| crystal | symmetry | functional | result |
|---|---|---|---|
| Cr₂SrK₂O₈ | R-3m, rhombohedral | r2SCAN | mean Bader basin volume (K) 17.8 Å³; mean Bader basin volume (Sr) 17.3 Å³; mean Bader basin volume (Cr) 7.0 Å³; mean Bader basin volume (O) 15.8 Å³ |
| Zr₁₂HfMg₃ | P4/mmm, tetragonal | r2SCAN | field gradient Vzz (Hf) -7.50 ×10²¹ V/m²; field gradient's asymmetry (Hf) 0.00; quadrupole coupling size (Hf) 611 MHz; highest NQR line (Hf) 131 MHz |
| ZnNi4O8 | R-3m | r²SCAN+U | mean Bader basin volume (Zn) 9.4 Å³; mean Bader basin volume (Ni) 7.2 Å³; mean Bader basin volume (O) 12.3 Å³ |
| SrSiS₃ | C2/m, monoclinic | r2SCAN | energy above hull 41 meV/atom; cohesive energy 4.53 eV/atom; density 2.98 g/cm³ |
| CuZn2AsO6 | C2/c | r2SCAN | volume 10 Å³/atom |
| Ag₃Sc₄ | I4/mmm, tetragonal | r2SCAN | unscreened plasma energy of free electrons 3.52 eV; least unscreened plasma energy over polarisations 2.18 eV; lowest plasmon 11.38 eV; sunlight absorbed by an opaque piece 47 %; daylight through a 10 nm film 30 %; width of hyperbolic range 0.00 eV |
| Y8AsP3Se4 | R-3m | r2SCAN | interband ε2 (3 eV) 5.4; interband ε2 (5 eV) 8.0 |
| Hf₄SiC₂Sb | P-6m2, hexagonal | r2SCAN | states at the Fermi level 0.43 per eV per atom |